NaCd4P3 (R-3m) by HSE06 + SOC → undoped carriers of each sign (300 K) 9e+12 per cm³
MnCu4Au (Cmmm) by DFT (r2SCAN) → quadrupole coupling size (Au) 35.0 MHz, highest NQR line (Au) 18.5 MHz
Au$_3$Pd$_2$Pt (P$\bar{1}$) by DFT (r2SCAN) → field gradient Vzz (Pt) -5.32 ×10²¹ V/m², field gradient's asymmetry (Pt) 0.83
AuBi$_3$Pd$_6$ (C2/m), gold-197 Mössbauer spectra by DFT (r2SCAN) → quadrupole splitting (Au) -2.79 mm/s, field gradient Vzz (Au) -24.1 ×10²¹ V/m², field gradient's asymmetry (Au) 0.76
Ba3Cd2Sb4 (C2/m), holes by r2SCAN + SOC (remark: The undoped crystal's own electrons and holes change the coefficient by 10 μV/K or more up to 10²⁰ per cm³ at 300 K, up to 10²⁰ at 600 K and up to 10²¹ at 900 K, and the second set's often at heavier doping and lower temperature too. Those values, of which some even have their sign reversed, hang on the overlap, and on giving electrons and holes the same relaxation time. r2SCAN can close a real gap. HSE06 gives these bands no gap) → Seebeck coefficient at 600 K (doping 1e+18 per cm³) -8 μV/K, Seebeck coefficient at 600 K (doping 1e+19 per cm³) -6 μV/K, Seebeck coefficient at 600 K (doping 1e+20 per cm³) 9 μV/K
MgO$_4$Se (Cmcm), Cu dopant on a Mg site, host decomposition products as atomic reservoirs by r2SCAN with HSE06 band edges → formation energy with Fermi level in mid gap 0.39 eV
InIrO$_6$Ti (P4$_2$nm) by DFT (r2SCAN) → field gradient Vzz (Ir) 22.4 ×10²¹ V/m², field gradient's asymmetry (Ir) 0.05, quadrupole coupling size (Ir) 442 MHz, highest NQR line (Ir) 221 MHz
Fe$_2$Ni$_6$Pt (C2/m) by DFT (r2SCAN) → field gradient's asymmetry (Fe) 0.07, field gradient Vzz (Pt) 5.03 ×10²¹ V/m², field gradient's asymmetry (Pt) 0.65